| Compound | Symmetry | Case | Method | Remark | Result | measured |
|---|---|---|---|---|---|---|
| CoNiGe4 | R-3m | -1% uniaxial strain along [0001] | PBEsol | - | a-axis length 3.985 Å; unit-cell edge length c 19.29 Å; ρ$_{calc}$ 7.664 g/cm3; average nearest-neighbor distance 2.410 Å; shortest Ni–neighbor distance in the first coordination shell 2.445 Å; largest Ni–ligand distance in the first coordination shell 2.450 Å | - |
| La$_2$NiSiO$_6$ | P4/mmm | - | PBE | not the ground state | mean density of states in a window of roughly ±0.2 eV centred on E$_F$ 0.163 states/eV per atom; spin polarization ratio near the Fermi energy -49.81 %; maximum atom-resolved spin moment 0.501 μ_B | - |
| Zr$_3$Si$_3$N$_8$ | R-3m | - | PET-OMat-S (machine-learned potential) | - | mean atomic volume 11.1 A^3/atom | - |
| W$_2$MoSi$_6$ | C2/m | - | BLYP | doubtful: it includes the strain energy of another functional's geometry | formation energy per atom 0.00 eV atom⁻¹ | - |
| ordered Mg$_{0.75}$Zn$_{0.25}$O | Cmmm | - | PBEsol | - | θ$_D$ from elastic constants 760.4 K | - |
| WReS4 | P-6m2 | at 1.5 GPa | rev-vdW-DF2 | - | mean atomic volume 17.2 A^3/atom | - |
| LiSbZr$_2$O$_6$ | C2/m | - | r2SCAN | - | calculated energy gap 2.76 eV | - |
| Li$_3$Cr$_3$TiO$_8$ | C2/m | - | r2SCAN | - | magnetic moment per atom 0.20 μB/atom | - |
| rock-salt SrO | Fm-3m | - | r2SCAN | - | formation energy per atom -3.01 eV atom⁻¹ | formation enthalpy = -141.1 kcal/mol, or -3.059 eV/atom (NaCl type) |
| TiSnS4 | Imma | -1% uniaxial strain along [001] | PBE | - | largest Sn–ligand distance in the first coordination shell 2.624 Å; strain averaged over the two transverse directions 0.297 % | - |
| ScCu2InO4 | C2/m | - | SevenNet-l3i5 (machine-learned potential) | - | bulk elastic modulus 124 GPa | - |
| GeSi3C6 | Cm | -1% biaxial strain in the (001) plane | GFN1-xTB (tight binding) | doubtful: it relaxed to a cell whose proportions differ from the given one's by over 8% | mean atomic volume 10.4 A^3/atom | - |